amorphous In-Ga-Zn-O (In:Ga:Zn = 3:2:1), 12 O atoms (those within 4 Å of the defect) at interstitial H (charge -1; as H on metal; nearest metals Zn at 1.7 Å, In at 2.0 Å, Ga at 3.0 Å, In at 3.3 Å and Zn at 3.4 Å) by DFT-r2SCAN (remark: not checked against measurements; a learned potential made the glass; usually not the lowest form at this charge; includes a lasting rearrangement of the glass; without the cell's charged background, about 0.2 eV higher per unit of positive charge) => site-averaged initial-state O 1s CLBE shift relative to the same sites without the defect -0.05 eV
single Nb atom adsorbed at a close-packed step of Cu(100) by transition-state theory on r2SCAN+rVV10 (remark: this method missed its lab check on barriers; the adatom is metastable, as it's lower once it enters or rearranges the surface; functionals disagree on its spin) => hopping rate per path along the step edge, at its foot, at 25 °C 1.8e+07 s⁻¹, hopping rate per path along the step edge, at its foot, at 100 °C 1.9e+08 s⁻¹, hopping rate per path along the step edge, at its foot, at 250 °C 2.9e+09 s⁻¹, hopping rate per path along the step edge, at its foot, at 400 °C 1.3e+10 s⁻¹
Si–O bond cleavage in Si(OH)2F-OSi(OH)3 (a cluster model of SiO2) by F⁻ in aqueous solution, 2 further explicit waters, etchant at 1 mol/L, associative path by ωB97M-V/C-PCM//B3LYP-D4 (remark: this method missed its lab check) => Gibbs energy change ΔG for forming the prereaction complex from the separated reactants at 25 °C -27.9 kJ/mol, ΔG of TS1 for Si-F bond formation at 25 °C with respect to the separate reactants -7.5 kJ/mol, ΔG_IM relative to the sum of the isolated reactants (adduct intermediate, T = 25 °C) -31.9 kJ/mol, Gibbs free energy of TS2 (Si–O bond cleavage) relative to the separated reactants at 25 °C 29.6 kJ/mol, Gibbs free energy change from the separated reactants to the product complex at 25 °C -22.4 kJ/mol
aqueous oxidation of the Si-H bond of SiH2(CH3)-H (a cluster model of hydrogen-rich SiC or SiCO) by peracetic acid, 3 further explicit waters, etchant at 1 mol/L, multistep oxidation by ωB97M-V/SMD//B3LYP-D4 (remark: this method missed its lab check; the change with temperature is unreliable) => largest free energy barrier at 80 °C measured from the reactants or any preceding minimum 149.9 kJ/mol, per-bond log10 TST rate (rate in s⁻¹) for 1 M etchant at T = 80 °C -9.3
the gas-phase dissociation Zr(NMe2)3(OSiH3) → Zr(NMe2)2(OSiH3) + NMe2 by PBE0-D3(BJ)//ωB97X-D3(BJ) (remark: not checked against measurements) => ΔE_diss(0 K) 3.64 eV
monoclinic HfO2, Br substitutional on O, charge -1, on the O site with 3 Hf at 2.04 to 2.14 Å, atom: Hf with 6 O at 2.12 to 2.32 Å and 1 Br at 2.49 Å, 2.5 Å from the defect by HSE06 ΔSCF on r2SCAN geometries (remark: such values missed their lab check, which had only other elements; the frozen core may make Hf's shifts 10 to 20% too large) => ΔBE(Hf 4f) vs. defect-free bulk -2.47 eV
diamond cubic Si in Fd-3m, S on Si's site next to interstitial O, net spin 0 μB at charge +2 and 1 μB at charge +1 by HISS (remark: other motions may carry the capture; the carrier moves to other atoms on the way, and a lower barrier may exist; such barriers missed their lab check, and real ones can be far lower) => ΔE_b for e⁻ capture (Marcus), initial charge state +2 0.24 eV
uncovered (110) face of tungsten, C atom (in C4O4W; bonded to O and W, and to 2 W of the surface) of the adsorbed product of the step W(CO)5* → W(CO)4* + CO* (earlier: W(CO)6 dissociates at its bond to CO), coverage 0.88 per nm² by PBEsol ΔSCF on r2SCAN+rVV10 geometries (remark: its lab check passed, but had no case like this; the product may have lower forms) => C 1s BE (vs. E_F, one-point calibration to experiment) 284.69 eV
amorphous In-Ga-Zn-O (In:Ga:Zn = 1:2:1), O atom (neighbours Zn at 1.91 Å (which has 4 O), Ga at 1.97 Å (4 O), Zn at 2.11 Å (5 O), In at 2.15 Å (6 O); 3.38 Å from the defect) at an O vacancy holding one H (charge 0; as H on metal; the missing O was bonded to 1 In, 1 Ga and 1 Zn; nearest metals Zn at 1.7 Å, Ga at 2.0 Å, In at 2.6 Å, Ga at 3.1 Å and Ga at 3.3 Å) by HSE06 on r2SCAN geometries (remark: a learned potential made the glass; it may ionize in a larger cell; this form is never the stable one in HSE06) => s-like net spin within the atom's PAW radius 0.005 electrons, p-electron spin moment of the atom within its PAW sphere 0.037 electrons
bare CoSi2(111), ending in a Si-Co-Si trilayer, ordered monolayer of the carboxylic acid C19H38O2 (R-COOH → RCOO* + ½ H2, R = octadecyl), 4.1 molecules per nm², 2 per cell by optB88-vdW on rev-vdW-DF2 geometries (remark: not checked against measurements; noisy by about 0.05 eV) => Φ_bare 5.32 eV
β-Si3N4(10-10) with 4.5 NH2 and 4.5 NH per nm², after replacing 3.0 NH2 per nm² by Br, 1.32 nm² cell by r2SCAN+rVV10 => mean Bader charge of added Br bonded to 1 Si -0.74 e, d_Br-Si (avg.), added Br bound to 1 Si 2.273 Å
4H-SiC(11-20) with hydrogen surface termination, neutral P atom on C's site, 1.07 nm² cell by r2SCAN+rVV10 (remark: its k-points omit Γ, so the gap may be too wide) => top of the occupied states of the slab with P in the surface atomic layer, relative to vacuum -3.81 eV, lowest unoccupied level of the slab with phosphorus in the top atomic layer, relative to vacuum -2.65 eV, slab HOMO level with P in the first subsurface atomic layer, relative to vacuum -3.53 eV, lowest empty level of the slab with P in the second atomic layer, with respect to the vacuum level -2.41 eV